Compound  Space group  Method  Hyperbolic spectral bandwidth Δ(ħω) [eV]  Mean interband ε″ (800–2500 nm)
intermetallic YZrGa  P4/nmm  r²SCAN  0.00  30
AuZn2  I4/mmm  r²SCAN  0.00  36